Simulation summary

When BiSbTe₂Cl₂ (Pm, no. 6) is calculated with r²SCAN+D3(BJ), the cell volume per atom is 32.3 A^3/atom.

We ran MACE-MPA-0 (machine-learned potential) on NbCrVC₃ (C2, no. 5) and found that its cell volume per atom is 9.7 A^3/atom.